Calculations on the reaction O-H* + HfCp2Me2 → O-Hf(C5H5)2Me* + CH4 (HfCp2Me2 = bis(cyclopentadienyl)dimethylhafnium) at a full inhibitor layer of butylphosphonic acid (bound by BuPO3H2 + OH* → PC4H10O3* + H2O; 3.4 per nm²), less one molecule per cell, on amorphous SiO2 with 4.1 OH per nm² (1.45 nm² cell, gas at 10 Pa) with transition-state theory on optB88-vdW//r2SCAN+rVV10 (remark: not checked against measurements; a higher saddle may lie on the way; one patch of a glass that a learned potential made; the slab has a lower form; with estimated vibrations) yield a log10 of the rate constant of the reaction from the adsorbed state in s⁻¹ (250 °C) of 3.3.